Computed values

monoclinic WTiSiGe3 (#5), (100) surface, d_slab = 4.2 Å | r²SCAN | average nearest-neighbor distance 2.605 Å | vertical distance between the film's topmost and bottommost nuclei 3.121 Å | smallest interatomic separation 2.538 Å